Computed values

| Compound | Space group | System | Functional | Result |
|---|---|---|---|---|
| NiGe (nickel germanide) | P4/nmm, #129 | (110) in-plane biaxial strain of -4.5% | PBEsol | lowest optical-branch frequency at the BZ center (negative for an imaginary mode) 106.6 cm⁻¹ |
| La3Bi6SbAs2 | C2/m, #12 | (010) in-plane biaxial strain of -1% | r2SCAN | lowest optical-branch frequency at the BZ center (negative for an imaginary mode) 18.37 cm⁻¹ |
| Hf-V-Ni compound Hf2V3Ni | R-3m, #166 | fixed Ta2V3Ni cell | r2SCAN | lowest optical-branch frequency at the BZ center (negative for an imaginary mode) 131.9 cm⁻¹ |
| Ga2Al2P3Sb | R3m, #160 | - | r2SCAN | lowest optical-branch frequency at the BZ center (negative for an imaginary mode) 51.51 cm⁻¹ |
| Ag-Pt compound Ag5Pt | Cmmm, #65 | fixed Rh5Pt cell | r2SCAN | lowest optical-branch frequency at the BZ center (negative for an imaginary mode) 136.9 cm⁻¹ |
| Ru-Pt compound RuPt3 | Cmmm, #65 | - | HSE06 | lowest optical-branch frequency at the BZ center (negative for an imaginary mode) 79.67 cm⁻¹ |
| barium cadmium copper arsenide BaCdCuAs2 | I-4m2, #119 | - | HSE06 | lowest optical-branch frequency at the BZ center (negative for an imaginary mode) 49.61 cm⁻¹ |
| CuInSiS4 | I-4, #82 | - | MACE-MPA-0 (machine-learned potential) | lowest optical-branch frequency at the BZ center (negative for an imaginary mode) 80.37 cm⁻¹ |
| ZrTiGe2O8 | C222, #21 | - | PBEsol | lowest optical-branch frequency at the BZ center (negative for an imaginary mode) 118.1 cm⁻¹; κl,avg (300 K) 10.67 W/mK; mean phonon thermal conductivity κph at 300 K, excluding phonon-isotope scattering 10.78 W/mK |
| potassium lead tin antimonide K2PbSnSb2 | P3m1, #156 | fixed K2PbSnAs2 cell | r2SCAN | lowest optical-branch frequency at the BZ center (negative for an imaginary mode) 38.69 cm⁻¹ |
| palladium nickel oxide PdNiO2 | R-3m, #166 | (0001) in-plane biaxial strain of -1% | PBEsol | lowest optical-branch frequency at the BZ center (negative for an imaginary mode) 148.5 cm⁻¹ |
| PbSnSSe | R-3m | -2% biaxial strain in the (0001) plane | PBEsol | lowest optical-branch frequency at the BZ center (negative for an imaginary mode) 41.40 cm⁻¹ |